Computed values

formula  symmetry  case  method  remark  specific surface energy [J/m²]  measured
(1 0 1) ordered NbW0.8Mo0.2 surface  P4/mmm  6.3 Å thick layer  DFT (r2SCAN)  -  3.42  -
Sc5SnBi4  I4/m  (110) surface, 13.2 Å film  PET-MAD-S 1.6 (machine-learned potential)  -  0.80  -
hafnium tantalum silicide (HfTa4Si3)  I4/mcm  (1 0 1) facet, 9.0 Å thick layer  DFT (PBEsol)  -  2.20  -
CoNi3Si4  Pmc21  (110) surface, 8.5 Å film  DFT (PBEsol)  -  2.35  -
rubidium holmium sulfide (RbHoS2)  R-3m  (11-20) facet, 6.0 Å thick layer  DFT (r2SCAN)  not the ground state  0.75  -
(11-20) Cd2Mg2Se3Te surface  R3m  10.8 Å thick layer  DFT (PBEsol)  -  0.36  -
Pb3SnS4  P21/m  (010) surface, 6.2 Å film  DFT (PBEsol)  -  0.51  -
(1 1 0) NbK3Se2Te2 surface  Fmm2  16.2 Å thick layer  hybrid DFT (HSE06)  -  0.16  -
TiW2  I4/mmm  (001) surface, 9.5 Å film  WC  doubtful: it includes the strain energy of another functional's geometry  4.51  -
cesium sodium mercury fluoride (CsNaHgF6)  P312  (11-20) facet, 5.9 Å thick layer  DFT (LDA)  doubtful: it includes the strain energy of another functional's geometry  0.42  -
barium palladium copper silicide (BaPdCuSi)  R3m  (11-20) facet, 4.2 Å thick layer  PET-OMat-S (machine-learned potential)  -  0.73  -
(11-20) Ta4CN3 surface  P-6m2  5.9 Å thick layer  PET-MAD-S 1.6 (machine-learned potential)  -  3.38  -
silver zinc gallium oxide (AgZn2GaO4)  I-42m  (1 0 0) facet, 9.6 Å thick layer  hybrid DFT (HSE06)  -  1.18  -
(11-20) Pt6Ba2GeAs surface  R-3m  13.4 Å thick layer  PET-MAD-S 1.6 (machine-learned potential)  -  0.98  -
magnesium lanthanum silver silicide (MgLaAgSi2)  I-4m2  (1 0 0) facet, 8.5 Å thick layer  DFT (LDA)  doubtful: it includes the strain energy of another functional's geometry  1.37  -
Ti-Ir compound TiIr5  Cmmm  (1 0 0) facet, 7.6 Å thick layer  r2SCAN+SOC  -  3.22  -
(10-11) hcp metallic silver surface  -  10.9 Å thick layer  hybrid DFT (HSE06)  doubtful: it includes the strain energy of another functional's geometry  0.81  Ag (Fm-3m): mean surface energy 1.14 J/m² (crystal-vapour)
zinc hafnium nitride (ZnHfN2)  I-42d  (1 1 0) facet, 9.9 Å thick layer  MACE-MPA-0 (machine-learned potential)  -  1.56  -
ScMoO2  R-3m  (11-20) surface, 10.6 Å film  DFT (PBEsol)  doubtful: the cells may differ in a second way, such as a distortion that only some of them made, so their differences needn't come from the stated change  0.36  -
(1 0 1) La4Ba2Sb3O2 surface  I4/mmm  9.7 Å thick layer  hybrid DFT (HSE06)  doubtful: it includes the strain energy of another functional's geometry  0.70  -
yttrium indium selenide (YInSe2)  R3m  (11-20) facet, 6.1 Å thick layer  r2SCAN+SOC  doubtful: it includes the strain energy of another functional's geometry  0.58  -
NbW  P4/nmm  (110) surface, 11.2 Å film  r2SCAN+SOC  -  3.58  -
Zr-Nb compound Zr2Nb  P4/nmm  (1 0 0) facet, 8.3 Å thick layer  r2SCAN+SOC  doubtful: it includes the strain energy of another functional's geometry  1.83  -
cobalt platinum germanide (CoPtGe4)  R-3m  (11-20) facet, 4.1 Å thick layer  PET-OMat-S (machine-learned potential)  -  0.87  -